At the WC level, Pd5TiSb (P4/mmm) shows a formation energy from the elements of -0.51 eV per atom. According to optB88-vdW, Ru2NbTi (Fm-3m) (remark: doubtful: it includes the strain energy of another functional's geometry) has a formation energy from the elements of -0.46 eV per atom. At the r²SCAN level, Cs3F2Cl (P-3m1) shows a formation energy from the elements of -2.63 eV per atom. Experiment gives CaCl2 (Pnnm) a formation enthalpy of -190 kcal/mol, or -2.746 eV/atom. According to LDA, PbCl2-type CaCl2 (remark: doubtful: it includes the strain energy of another functional's geometry) has a formation energy from the elements of -2.61 eV per atom. According to GGA-PBEsol, ordered HgS0.5Se0.5 (P3m1) has a formation energy from the elements of -0.19 eV per atom. According to rMS-RPBEl, MgIrPtZn (F-43m) has a formation energy from the elements of -0.41 eV per atom. At the LDA level, CsRb2MgI5 (Immm) shows a formation energy from the elements of -1.68 eV per atom. According to SCAN+rVV10, HgBa2O2Cl2 (C2/m) has a formation energy from the elements of -2.39 eV per atom. According to r²SCAN, ordered Mg0.75Zn0.25Se (R-3m) has a formation energy from the elements of -1.22 eV per atom. At the rVV10 level, In2Al2SeTe3 (P3m1) shows a formation energy from the elements of -0.37 eV per atom. At the SevenNet-0 (machine-learned potential) level, Sc2AsPO6 (R3m) shows a formation energy from the elements of -2.47 eV per atom. According to r²SCAN+SOC, Pb5SnIr6 (R32) has a formation energy from the elements of 0.16 eV per atom. According to HSE, Y2CuAl3 (Cm) has a formation energy from the elements of -0.53 eV per atom. At the WC level, Sn2Au4SbBi (I4/mmm) (remark: doubtful: it includes the strain energy of another functional's geometry) shows a formation energy from the elements of 0.04 eV per atom. At the HSE level, CaY2Cu2Au (I4mm) shows a formation energy from the elements of -0.41 eV per atom. According to LDA, Zn2PdNi2Ca (P-3m1) (remark: doubtful: it includes the strain energy of another functional's geometry) has a formation energy from the elements of -0.27 eV per atom.